DFT results

formula & space group & functional & remark & result \\
\hline
FrTlCl3 & R-3 & hybrid DFT (HSE06) & - & theoretical least direct gap 2.24 eV; theoretical band gap with spin-orbit coupling 1.57 eV; theoretical least direct gap with spin-orbit coupling 2.23 eV \\
Na3PrAc2Te6 & C2/m & r²SCAN+rVV10 & 4f levels left out & theoretical band gap 1.73 eV \\
BaYAuTeSe2 & Cmcm & r²SCAN+rVV10 & - & mean Bader basin volume (Ba) 27.4 Å³; mean Bader basin volume (Y) 15.5 Å³; mean Bader basin volume (Au) 24.2 Å³; mean Bader basin volume (Te) 36.6 Å³; mean Bader basin volume (Se) 34.7 Å³ \\
YRhPt4 & Cmmm & DFT (r2SCAN) & - & permittivity at 633 nm (ε1) -11; permittivity at 633 nm (ε2) 21 \\